Simulation summary

When neutral V<sub>Ti</sub> in CdTi<sub>2</sub>C MAX phase (simulation box of 32 atoms) is calculated with r²SCAN, the mean outward shift of the defect site's first shell of neighbours is 0.092 Å and the largest shift of a host atom is 0.117 Å.

We ran HSE on the (010) surface plane of Au<sub>4</sub>PdSc [#12] (film thickness 17.3 Å) and found that its calculated band gap is 0.00 eV.

When L12 Cu<sub>3</sub>Pd is calculated with optB86b-vdW (remark: doubtful: it includes the strain energy of another functional's geometry), the energy of formation is -0.10 eV per atom.

When the (100) surface plane of Ba<sub>2</sub>HgAsBi [#36] (film thickness 9.6 Å) is calculated with HISS, the calculated band gap is 0.73 eV.

When WNbTa<sub>2</sub>C<sub>2</sub> [#156] is calculated with GGA-PBEsol, the density of states within about 0.2 eV of the Fermi level is 0.320 states/eV per atom, the shear modulus (Hill average) is 148.5 GPa, the Young's modulus (Hill average) is 377.8 GPa, the elastic constant C11 is 498.8 GPa, the elastic constant C12 is 162.4 GPa and the elastic constant C13 is 164.3 GPa.

We ran r2SCAN+D3(BJ) on neutral V<sub>O</sub> in scheelite lutetium phosphate (24 atoms per supercell, pure elements as reference) (remark: doubtful: it includes the strain energy of another functional's geometry) and found that its defect formation energy is 5.26 eV.

When Ga<sub>2</sub>Ir<sub>4</sub>Sr<sub>4</sub>SiGe [#107] is calculated with SCAN (remark: doubtful: it includes the strain energy of another functional's geometry), the energy of formation is -0.68 eV per atom.

When GaPtCa [#187] is calculated with HISS, the density of states within about 0.2 eV of the Fermi level is 0.465 states/eV per atom and the mean Fermi velocity is 8.048 10⁵ m/s.

We ran PET-OMat-S (machine-learned potential) on BiInAu<sub>2</sub>Ba [#119] (remark: without LO-TO splitting) and found that its top optical phonon is 112 cm⁻¹.

We ran r²SCAN on the (110) surface of MgLaYAg [P4mm] (7.9 Å film) and found that its density of states within about 0.2 eV of the Fermi level is 1.067 states/eV per atom.

We ran HSE on the (10-10) surface of Rb2NaAs [P63/mmc] (9.3 Å film) and found that its ionization potential is 2.36 eV.

When RuSc<sub>4</sub>Mg<sub>3</sub> [#123] is calculated with BEEF-vdW, the density of states within about 0.4 eV of the Fermi level is 0.871 states/eV per atom.

When the (101) surface plane of AlNb<sub>4</sub>B [#124] (film thickness 7.7 Å) is calculated with r²SCAN, the work function is 3.79 eV.

We ran r²SCAN on Au<sub>6</sub>Sr<sub>2</sub>Ge<sub>3</sub> [#157] and found that its lattice constant a is 7.828 Å and its lattice constant c is 4.525 Å.

We ran r²SCAN on K<sub>2</sub>Fr<sub>4</sub>I<sub>3</sub>Cl<sub>3</sub> [#164] and found that its elastic constant C33 is 17.32 GPa, its elastic constant C44 is 9.90 GPa, its energy of mixing from Fr2KI3 and Fr2KCl3 in the P-3m1 structure is 13.49 meV/atom, its Poisson's ratio (Hill average) is 0.309, its longitudinal speed of sound in a polycrystal is 2.133 km/s and its transverse speed of sound in a polycrystal is 1.122 km/s.

When Zr<sub>Zn</sub> in chalcopyrite zinc tin phosphide [#122] (1-in-10 replacement) is calculated with r²SCAN, the lattice constant a is 5.686 Å, the lattice constant c is 11.39 Å, the mean distance from the doped site to its 4 nearest neighbours is 2.537 Å and the change in volume per atom is 1.817 %.

When Bi<sub>Te</sub> (site 4 of 4) in Ge<sub>8</sub>SSe<sub>3</sub>Te<sub>4</sub> [#6] (1-in-8 replacement) is calculated with MACE-MPA-0 (machine-learned potential) (remark: doubtful: it includes the strain energy of another functional's geometry), the substitution energy is 1.02 eV.

When the (100) surface plane of ordered Cd<sub>0.6</sub>Zn<sub>0.4</sub>Te [#119] (film thickness 6.7 Å) is calculated with r²SCAN, the surface energy is 0.30 J/m².

When Ba<sub>K</sub> in AlNaK<sub>2</sub>P<sub>2</sub> [#72] (1-in-8 replacement) is calculated with HSE (remark: doubtful: the moment doesn't fit the electron count, so bands are partly filled on this k-mesh), the calculated widest gap near the Fermi level is 1.957 eV, the calculated gap between filled and empty levels is 0.000 eV, the net spin moment of the cell is 0.750 μB and the largest spin moment on one atom is 0.042 μB.

We ran HSE06+D3 on OsHBr<sub>2</sub>Cl<sub>4</sub> [#12] and found that its density is 3.781 g/cm³, its mean distance to the nearest neighbour is 2.055 Å, its lattice constant a is 6.688 Å, its lattice constant b is 11.03 Å, its lattice constant c is 6.416 Å and its β of the conventional cell is 113.9 °.

When the (001) surface plane of pyroxene-type iron metagermanate (film thickness 10.0 Å) is calculated with PBEsol+DMFT, the largest lasting moment of a d shell in the paramagnet is 3.870 μB and the largest instantaneous moment of a d shell is 3.888 μB.

When the (110) surface plane of Ni<sub>5</sub>Co [#123] (film thickness 5.2 Å) is calculated with HSE (remark: doubtful: the run may have ended in a false, metastable or unconverged electronic or spin state), the net moment is 1.09 μB per atom.

When the (110) surface plane of HgAg<sub>2</sub>GeSe<sub>2</sub>Te<sub>2</sub> [#42] (film thickness 15.3 Å) is calculated with r2SCAN+rVV10, the surface energy is 0.36 J/m².

When the (110) surface of YWC2 [Pnma] (7.2 Å film) is calculated with DFT-LDA (remark: doubtful: it includes the strain energy of another functional's geometry), the surface energy is 2.75 J/m².